DFT results

| formula | space group | case | method | remark | result |
|---|---|---|---|---|---|
| Ga2Al3BAs6 | P3m1 | +2.25% shear strain between [11-20] and [1-100] | PBE | - | energy relative to the unstrained structure 1.165 meV/atom; shear stress 0.817 GPa |
| trigonal Zn2SeTe | P3m1, #156 | (10-10) in-plane biaxial strain of -1% | PET-OMAD-S (machine-learned potential) | - | energy relative to the unstrained structure 1.548 meV/atom; mean in-plane stress σ_∥ (positive = tensile) -1.000 GPa |
| trigonal AgLi2HF2 | P-3m1, #164 | (0001) in-plane biaxial strain of -0.75% | SevenNet-l3i5 (machine-learned potential) | - | energy relative to the unstrained structure 0.442 meV/atom; mean in-plane stress σ_∥ (positive = tensile) -0.901 GPa |
| ZnHgI4 | P-4m2 | -1.2% biaxial strain in the (001) plane | PET-OMat-S+D3(BJ) (machine-learned potential) | - | energy relative to the unstrained structure 0.939 meV/atom; mean in-plane stress σ_∥ (positive = tensile) -0.336 GPa |
| HgZn7Se4S4 | Pm | +1% biaxial strain in the (001) plane | Stillinger-Weber (force field) | - | energy relative to the unstrained structure 1.927 meV/atom; mean in-plane stress σ_∥ (positive = tensile) 1.387 GPa |
| trigonal NaK3S2O8 | P-3m1, #164 | (10-10) in-plane biaxial strain of +1.2% | PBEsol | - | energy relative to the unstrained structure 0.552 meV/atom; mean in-plane stress σ_∥ (positive = tensile) 0.800 GPa |
| tetragonal SnSi4Ge5 | I-4m2, #119 | under uniaxial strain of +2% in the [001] direction | GFN1-xTB (tight binding) | - | energy relative to the unstrained structure 2.029 meV/atom; σ_uniaxial (tensile > 0) 1.386 GPa |
| monoclinic InSc3N4 | C2/m, #12 | (001) plane strained biaxially by +2%, remaining dimensions unchanged | LDA | - | energy relative to the unstrained structure 13.93 meV/atom; mean in-plane stress σ_∥ (positive = tensile) 9.415 GPa |
| trigonal Al2GaInN4 | P3m1, #156 | under uniaxial strain of +1% in the [0001] direction | PBE | - | energy relative to the unstrained structure 1.124 meV/atom; σ_uniaxial (tensile > 0) 3.080 GPa |
| rhombohedral Ni3Fe2 | R-3m, #166 | (0001) in-plane biaxial strain of -0.75% | MACE-MPA-0 (machine-learned potential) | - | energy relative to the unstrained structure 1.511 meV/atom; mean in-plane stress σ_∥ (positive = tensile) -2.870 GPa |
| InHF2 | P4/mmm | +3% biaxial strain in the (001) plane, other dimensions held | PET-OMAD-S (machine-learned potential) | - | energy relative to the unstrained structure 21.25 meV/atom; mean in-plane stress σ_∥ (positive = tensile) 6.377 GPa |
| hexagonal Ti6BSi2 | P-62m, #189 | +4.5% shear deformation between [1-100] and [0001] | AM05 | doubtful: it includes the strain energy of another functional's geometry | energy relative to the unstrained structure 10.78 meV/atom |
| cubic Sc2MgS4 | Fd-3m, #227 | (001) in-plane biaxial strain of +1.5% | PET-OMat-S (machine-learned potential) | - | energy relative to the unstrained structure 2.033 meV/atom; mean in-plane stress σ_∥ (positive = tensile) 0.983 GPa |
| Ti2Sn2S7Se | P3m1 | -1.2% uniaxial strain along [1-100] | PBE+D3(BJ) | - | energy relative to the unstrained structure 1.257 meV/atom; σ_uniaxial (tensile > 0) -1.519 GPa |
| tetragonal PdCo4Fe5 | P4/m, #83 | under uniaxial strain of -2.4% in the [110] direction | PBEsol | doubtful | energy relative to the unstrained structure -1.364 meV/atom |
| orthorhombic CSi7 | Amm2, #38 | (100) in-plane biaxial strain of +1.2% | MEAM (force field) | - | energy relative to the unstrained structure 3.564 meV/atom; mean in-plane stress σ_∥ (positive = tensile) 2.658 GPa |